Simulation summary

We ran r²SCAN on RbCrP2O5S2 (space group C2) and found that its hole effective density of states (Nv) at room temperature is 3.3e+20 per cm³, its energy separation to the next valence band of the same spin is 0.05 eV and its energy separation between the spin-up and spin-down valence-band maxima is 0.58 eV.
When Zr3Pd2N (space group Cmmm) is calculated with r²SCAN, the D(EF) is 0.64 per eV per atom.
We ran r²SCAN on Ca2TeF2 (space group I4/mmm) and found that its bulk modulus divided by modulus of rigidity is 1.89, its compressional wave velocity is 4.92 km s⁻¹, its transverse sound velocity is 2.74 km s⁻¹, its vm is 3.05 km s⁻¹, its Debye temperature θD is 337 K and its glass limit of κ_lat is 0.80 W m-1 K-1.
When Au5Si (space group Cm) is calculated with r²SCAN, the D(EF) is 0.25 per eV per atom.
We ran r²SCAN on La4Pt2Au (space group I41/amd) and found that its D(EF) is 1.09 per eV per atom.
We ran r²SCAN+U on Sr4MnSnO8 (space group P4/mmm) and found that its B0 is 131 GPa.
When Pt2Cu3Au2 (space group C2/m) is calculated with r²SCAN, the C44 is 27.1 GPa, the C55 is 44.5 GPa, the C66 is 71.0 GPa, the C15 is 23.7 GPa, the C25 is -0.6 GPa and the C35 is -0.6 GPa.
When Ti8NiPd3 (space group P4/mmm) is calculated with r²SCAN, the imaginary part of the interband dielectric function at 0.5 eV is 42, the imaginary part of the interband dielectric function at 0.75 eV is 41, the imaginary part of the interband dielectric function at 1 eV is 40, the imaginary part of the interband dielectric function at 1.25 eV is 37, the imaginary part of the interband dielectric function at 1.5 eV is 38 and the imaginary part of the interband dielectric function at 2 eV is 25.
We ran r²SCAN on BaSrCa14 (space group Amm2) and found that its calculated bandgap energy is 0.00 eV.
When Cs2Ca2P6O18·2H2O (space group P21/c) is calculated with r²SCAN, the mean atomic volume is 14.5 Å³/atom.
We ran r²SCAN on weberite (Na2MgAlF7) and found that its B0 is 72 GPa.
When Y6PtBi2 (space group P-62m) is calculated with r²SCAN+rVV10, the mean atomic volume is 28.1 Å³/atom.
We ran r²SCAN on MgIr2Ga (space group P4/mmm) and found that its DOS at the Fermi level (SOC included) is 0.27 per eV per atom.
When Y2RuGeSi (space group C2/m) is calculated with r²SCAN, the Ge NQCC (absolute value) is 46.3 MHz, the highest Ge NQR frequency is 7.60 MHz, the principal component of the electric field gradient at the silicon site is -3.25 ×10²¹ V/m² and the asymmetry parameter η of the Si EFG tensor is 0.83.
We ran r²SCAN on GeF3 (space group P42/mcm) and found that its E_form is -2.38 eV/atom.
We ran r²SCAN shifted to the HSE06 gap on Ti3TeO8 (space group P1) and found that its direct absorption onset at α = 1 μm⁻¹ is 4.83 eV, its calculated absorption onset energy minus bandgap is 0.10 eV, its direct absorption onset at α = 10 μm⁻¹ is 4.90 eV, its direct absorption coefficient at 589 nm is 0.00 per μm and its ideal solar cell efficiency η (thickness L = 0.5 μm, direct absorption) is 0.0 %.